Calculated properties

UO2F2 in R-3m, no. 166 / r²SCAN+rVV10 / mass density: 6.67 g/cc / signed distance to the hull of all other phases (positive above): -96 meV/atom / cohesion energy: 6.16 eV/atom; vs experiment: density 6.37 g/cm³
BaAl2Te4 in P4/nbm, no. 125 / r²SCAN+rVV10 / mass density: 4.75 g/cc / signed distance to the hull of all other phases (positive above): -69 meV/atom / cohesion energy: 3.88 eV/atom
CaNi3Si2 in P6/mmm, no. 191 / DFT-r2SCAN / mass density: 5.46 g/cc / cohesion energy: 4.82 eV/atom / DOS(EF): 0.66 per eV per atom
LiTlMoO4 in P63, no. 173 / DFT-r2SCAN / mass density: 4.92 g/cc / signed distance to the hull of all other phases (positive above): 2 meV/atom / cohesion energy: 4.94 eV/atom
VReAs2 in P21/m, no. 11 / DFT-r2SCAN / mass density: 10.17 g/cc / signed distance to the hull of all other phases (positive above): 116 meV/atom / cohesion energy: 4.74 eV/atom / DOS(EF): 0.54 per eV per atom
YFeC in I4/mmm / DFT-r2SCAN / mass density: 5.21 g/cc / signed distance to the hull of all other phases (positive above): 144 meV/atom / cohesion energy: 5.63 eV/atom / DOS(EF): 0.63 per eV per atom
Mg7Zr3As4Se6 in P3m1, no. 156, NSP calculation / r²SCAN+rVV10 / mass density: 4.96 g/cc / cohesion energy: 4.30 eV/atom / DOS(EF): 0.163 per eV per atom
KMnO4 in C2/c, no. 15, NSP calculation / DFT-r2SCAN / mass density: 2.83 g/cc / cohesion energy: 4.13 eV/atom; vs experiment: KMnO4 (Pnma): density 2.703 g/cm³ (293 K), cohesive energy 2203.8 kJ/mol (enthalpy of atomisation at 298.15 K)
MgTa4H6 in P-1, no. 2 / DFT-r2SCAN / mass density: 11.92 g/cc / cohesion energy: 4.52 eV/atom / DOS(EF): 0.127 per eV per atom
YUAs2 in Fd-3m, no. 227 / DFT-r2SCAN / mass density: 7.87 g/cc / signed distance to the hull of all other phases (positive above): 8 meV/atom / cohesion energy: 5.34 eV/atom / DOS(EF): 0.49 per eV per atom
Ag7Br9 in Imm2, no. 44 / HSEsol / mass density: 5.87 g/cc / signed distance to the hull of all other phases (positive above): 45 meV/atom
TlFeF6 in R-3, no. 148 / r²SCAN+U / mass density: 5.59 g/cc / signed distance to the hull of all other phases (positive above): 25 meV/atom
AgNi(SO4)2 in P-1 / r²SCAN+U / mass density: 4.10 g/cc / signed distance to the hull of all other phases (positive above): -4 meV/atom
Li3TlI4 in I-42m, no. 121 / DFT-PBE / mass density: 3.88 g/cc / signed distance to the hull of all other phases (positive above): 44 meV/atom / cohesion energy: 2.57 eV/atom
Y2Te3 in R-3m / DFT-PBE / mass density: 5.05 g/cc / signed distance to the hull of all other phases (positive above): 64 meV/atom / cohesion energy: 4.51 eV/atom
PaTc3C in Pm-3m, no. 221 / DFT-r2SCAN / mass density: 12.18 g/cc / signed distance to the hull of all other phases (positive above): -74 meV/atom / cohesion energy: 6.87 eV/atom / DOS(EF): 0.47 per eV per atom